Simulation summary

Calculations on Mg2Cd3Hg3Te8 (space group P222, no. 16) with GLLB-SC yield a hole mass (harmonic mean over directions) of 0.192 m_e.